With PET-MAD-S 1.6 (machine-learned potential), we obtain for tetragonal CaCuAl [#129] a V/N of 21.0 Å³/atom.
With DFT-LDA, we obtain for CdYAl [P63/mmc] a V/N of 21.4 Å³/atom.